DFT results

Q: What does DFT-LDA give for BaPbAg2Te2F2 (P4mm)?
A: The E_f is -1.59 eV atom⁻¹.

Task: estimate the vdW-DF2 result for Pd3Se (Cmcm) (remark: doubtful: it includes the strain energy of another functional's geometry).
Answer: E_f 0.15 eV atom⁻¹

Experimentally, Cl2 (orthorhombic, Cmce) has a density of 2030 kg/m³, or 2.03 g/cm³.
Q: What does HSE06+D3 give for chlorine (C2/m)?
A: The crystal density is 1.803 g/cm^3, the mean distance to the closest neighbouring atom is 1.968 Å, the b-axis lattice constant is 4.053 Å, the c is 9.508 Å, the β angle of the conventional unit cell is 110.3 degrees and the shortest Cl nearest-neighbor distance is 1.966 Å.

Q: What does DFT-LDA give for CoAg2CuIn2 (P3m1)?
A: The near-Fermi-level density of states (DOS, window half-width ≈ 0.2 eV) is 0.721 states/eV per atom, the spin polarization near E_F is -55.44 % and the largest on-site spin moment is 1.027 μB.

Q: What does DFT (PBEsol) give for RuIr6Ag3 (P3m1)?
A: The E_f is 0.15 eV atom⁻¹.

Task: estimate the SCAN+rVV10 result for FeRhCu (P4/nmm) (remark: doubtful: it includes the strain energy of another functional's geometry).
Answer: E_f 0.02 eV atom⁻¹

Task: estimate the r2SCAN meta-GGA result for LiBi2NbO6 (P21/c).
Answer: effective mass of electrons 0.73 m_e

Task: estimate the r2SCAN meta-GGA result for Ru2Co8Ni (C2/m).
Answer: average distance from the Ru site to its 12 nearest neighbors 2.577 Å